zircon-type HfO₄Si, F_O–Y_Hf pair, in the q = 0 charge state | r2SCAN meta-GGA | atoms-in-molecules (AIM) charge of one oxygen atom 2.2 Å from the defect's center: -1.50 e | 2-atom average of the O net atomic charge (Bader) at 2.4 Å from the defect center: -1.50 e | 2-atom average of the O net atomic charge (Bader) at 2.5 Å from the defect center: -1.51 e | atoms-in-molecules (AIM) charge of one silicon atom 2.8 Å from the defect's center: 3.19 e | atoms-in-molecules (AIM) charge of one hafnium atom 3.0 Å from the defect's center: 2.73 e | 2-atom average of the O net atomic charge (Bader) at 3.2 Å from the defect center: -1.50 e
α-cristobalite SiO2(101) with 4.9 single silanols per nm², O atom (in C2H7NOSb; bonded to H and Sb; accepting an H bond from O) of the adsorbed product of the step O-Sb(NMe2)2* + H2O → O-Sb(NMe2)(OH)* + HNMe2 (earlier: Sb(NMe2)3 binds at O-H and loses NMe2 as HNMe2), coverage 0.61 per nm² | r2SCAN on r2SCAN+rVV10 geometries (remark: the product may have lower forms) | Q_Bader of O (ground state): -1.26 e
hydroxylated anatase TiO₂(001) at a terminal OH coverage of 4.7 nm⁻², surface O atom (bonded to 2 Ti, and to Hf of the adsorbate; 0.9 Å below the adsorbate-free surface's top heavy atom) beside intact adsorbed HfI4, surface coverage 0.78 nm⁻² | r2SCAN on r2SCAN+rVV10 geometries (remark: the real surface's full reconstruction is left out) | Q_Bader of O (ground state): -1.22 e | atoms-in-molecules (AIM) charge on O with the core vacancy present and its charge counted: -0.78 e
hydroxylated monoclinic ZrO₂ (-111) facet with 4.5 μ-OH groups per nm², O atom (in C9H17N2O3Zr; bonded to C and O, and to Zr of the surface) of the adsorbed product of the step O-Zr(C5H5)(NMe2)2* + O3 → O-Zr(C5H5)(NMe2)(NMeCH2-OOOH)* (earlier: ZrCp(NMe2)3 binds at O-H and loses NMe2 as HNMe2), surface coverage 0.75 nm⁻² | r2SCAN on r2SCAN+rVV10 geometries (remark: the product may have lower forms) | Q_Bader of O (ground state): -0.64 e
bare InP(110), O atom (bonded to Mo, and to In of the surface; one of 2 alike) of intact adsorbed MoO2Cl2, coverage 0.68 per nm² | r2SCAN on r2SCAN+rVV10 geometries | Q_Bader of O (ground state): -0.92 e | range (max − min) of O 1s shifts over like atoms in the initial-state approximation: 0.30 eV
β-Ga₂O₃ (C2/m), Hg_Ga, Ga site (6 × O, 1.94–2.07 Å), q = -1 | r2SCAN meta-GGA | 3-atom average of the O net atomic charge (Bader) at 2.2 Å from the defect center: -1.24 e | atoms-in-molecules (AIM) charge of one oxygen atom 2.3 Å from the defect's center: -1.27 e | 2-atom average of the O net atomic charge (Bader) at 2.4 Å from the defect center: -1.28 e | atoms-in-molecules (AIM) charge of one oxygen atom 3.1 Å from the defect's center: -1.29 e | 2-atom average of the Ga net atomic charge (Bader) at 3.1 Å from the defect center: 2.00 e | 2-atom average of the Ga net atomic charge (Bader) at 3.2 Å from the defect center: 1.90 e
amorphous Ta₂O₅ surface with OH at an areal density of 4.7 nm⁻², surface O atom (bonded to Ta, and to Al of the adsorbate; 0.2 Å below the adsorbate-free surface's top heavy atom) beside the adsorbed product of the step O-H* + O-AlMeCl* → (O)2AlCl* + CH4 (earlier: AlMe2Cl monomer binds at O-H and loses Me as CH4), surface coverage 0.79 nm⁻² | r2SCAN on r2SCAN+rVV10 geometries (remark: one small patch, and a learned potential made the glass; the surface is metastable, as it has a lower form; the product may have lower forms) | Q_Bader of O (ground state): -1.31 e | atoms-in-molecules (AIM) charge on O with the core vacancy present and its charge counted: -0.77 e
zircon (O₄SiZr), V_Zr–Hᵢ pair, in the q = -1 charge state | r2SCAN meta-GGA | atoms-in-molecules (AIM) charge of one oxygen atom 3.6 Å from the defect's center: -1.49 e | atoms-in-molecules (AIM) charge of one silicon atom 3.6 Å from the defect's center: 3.17 e | atoms-in-molecules (AIM) charge of one oxygen atom 3.7 Å from the defect's center: -1.49 e | atoms-in-molecules (AIM) charge of one zirconium atom 3.8 Å from the defect's center: 2.73 e
bare monoclinic-phase HfO₂ (001) substrate, O atom (bonded to O, and to O of the surface) of intact adsorbed O3, surface coverage 0.95 nm⁻² | r2SCAN on r2SCAN+rVV10 geometries (remark: the surface is metastable, as it has a lower form; at best metastable, as a reacted form is lower; a bond of the surface opens) | Q_Bader of O (ground state): -0.01 e
SnO₂(110) (rutile, clean surface), O atom (in C5H7O2; bonded to C, and to Sn of the surface; one of 2 alike) of reacted acetylacetone (enol) (split into C5H7O2 (on Sn) and H (on O)), surface coverage 0.78 nm⁻² | r2SCAN on r2SCAN+rVV10 geometries (remark: other products may be lower) | Q_Bader of O (ground state): -1.24 e | atoms-in-molecules (AIM) charge on O with the core vacancy present and its charge counted: -0.74 e | Bader electrons gained by the adsorbate upon core-hole creation (overestimates the charge transfer): 0.23 | range (max − min) of O 1s shifts over like atoms in the initial-state approximation: 0.09 eV
orthorhombic Hf0.5Zr0.5O2 between TiN(111) electrodes, O atom (bonded to 2 Hf at 2.03 to 2.08 Å and 1 Zr at 2.20 Å; 4.2 Å from the defect's centre; 4.2 Å into the orthorhombic Hf0.5Zr0.5O2 from the electrode's outer plane that the polarization points towards) at Si on Zr's site (2.1 Å into the orthorhombic Hf0.5Zr0.5O2 from the electrode's outer plane that the polarization points towards) in a stack | r2SCAN meta-GGA (remark: one small model of the interface; includes a wider rearrangement of the stack; atoms move off their sites; the stack's own moments are left out) | topological (Bader) charge of O in the ground state: -1.34 e
hydroxylated wurtzite ZnO(0001) with a bridging OH density of 5.6 × 10¹⁴ cm⁻², surface O atom (bonded to Zn, and to Si of the adsorbate; 0.1 Å above the adsorbate-free surface's top heavy atom) beside the adsorbed product of the step O-H* + SiH(NMe2)3 → O-SiH(NMe2)2* + HNMe2, surface coverage 0.92 nm⁻² | r2SCAN on r2SCAN+rVV10 geometries (remark: the slab has an unscreened polarization field; the product may have lower forms) | Q_Bader of O (ground state): -1.51 e | atoms-in-molecules (AIM) charge on O with the core vacancy present and its charge counted: -0.90 e
O/TiN(111) (1 ML in bulk-continuation N sites, 1/3 of the O present as OH), surface O atom (bonded to 3 Ti, and to C of the adsorbate; 0.1 Å above the adsorbate-free surface's top heavy atom) beside intact adsorbed CF2, surface coverage 1.08 nm⁻² | r2SCAN on r2SCAN+rVV10 geometries (remark: an idealized termination; at best metastable, as a reacted form is lower) | Q_Bader of O (ground state): -1.28 e | atoms-in-molecules (AIM) charge on O with the core vacancy present and its charge counted: -0.80 e
an extra O atom in amorphous Ti35Al15N50, in one cell, at the highest saddle of the easiest endless path, with nearby atoms Al 1.75, Al 1.81, Al 1.93, Al 2.18 Å away | r2SCAN meta-GGA (remark: a learned potential made the glass) | O Bader charge: -1.69 e | approx. partial volume V_O: 9.3 Å3 | largest shift in a host atom's position (one nitrogen atom): 0.89 Å
hexagonal La₂O₃ (P-3m1), Sr_La–Zr_La pair, charge 0, atom: O with 1 Zr at 2.07 Å, 2 La at 2.38 Å and 1 Sr at 2.45 Å, 2.1 Å from the defect | r2SCAN meta-GGA | QTAIM atomic charge of O in the ground state: -1.36 e | Δq_Bader(O) relative to the pristine bulk: 0.00 e
Mo(110)/a-Al₂O₃/Mo(110) stack with 6.2 extra O atoms per nm², O atom (bonded to 3 Al at 1.73 to 1.90 Å; bonded to the added Al; 2.8 Å into the amorphous Al2O3 from the electrode's outer plane) at Al on Mo's site (1.0 Å outside the electrode's outer plane) in a stack | r2SCAN meta-GGA (remark: one small model of the interface; the stack has a lower, rebuilt form) | topological (Bader) charge of O in the ground state: -1.73 e | number of screening electrons drawn onto the core-hole atom in states within roughly 1 eV of the Fermi energy: -0.01